| compound | space group | system | functional | surface energy [J/m2] |
|---|---|---|---|---|
| orthorhombic Cd₂ZnTe₃ | No. 36 | (110) facet, 13.2 Å film | MACE-MPA-0 (machine-learned potential) | 0.15 |
| eta2-AlCu | - | (100) facet, 13.9 Å film | EAM (force field) | 1.19 |
| hexagonal Li₃Bi | No. 194 | (0001) facet, 12.7 Å film | PBE+D3(BJ) | 0.57 |
| B2 RuTi | Pm-3m | (110) surface, 12.9 Å film | PET-OMat-S (machine-learned potential) | 2.52 |